First-principles data

| Crystal | System | Method | Remark | Arrhenius activation energy of the reaction from the adsorbed state (250 °C) [eV] | Log10 of the rate constant of the reaction from the adsorbed state in s⁻¹ (250 °C) | Log10 of the forward rate per site in s⁻¹, ignoring the reverse reaction (250 °C) |
|---|---|---|---|---|---|---|
| hydroxylated monoclinic HfO2(-111), with 2.3 terminal OH and 2.3 bridging OH per nm² | reaction O-H* + RuO4 → O-RuO3(OH)*, 1.31 nm² cell, gas at 10 Pa | transition-state theory on HSE06-D3(BJ)//r²SCAN+rVV10 | r2SCAN+rVV10 missed its lab check on sticking probabilities; a lower path may exist; the adsorbed and transition states count from slightly different forms of the surface; the reference surface relaxed to a lower form; the surface rearranged as it relaxed | 1.09 | 2.6 | -0.6 |